DFT results

B-for-Si substitution near the SiO₂/Si(001) interface, 0.6 angstroms inside the silicon from interface 1 by TASK (remark: one site in one model; the same calculation in HSE06 missed its lab check) => Fermi energy relative to the Si VBM at which charge states 0 and -1 are equally stable 0.42 eV
single Si vacancy in the near-interface region of HfSiO₄ on (001)-oriented Si, 0.4 Å into the Si from interface 1, the upper (001) face of Si against HfSiO4, at a site bonded to 2 O + 2 Si by TASK (remark: one site in one model; one charge is only metastable; includes a wider rearrangement of the stack; not converged with the cell's size; the same calculation in HSE06 missed its lab check) => Fermi energy relative to the Si VBM at which charge states 0 and -1 are equally stable 1.13 eV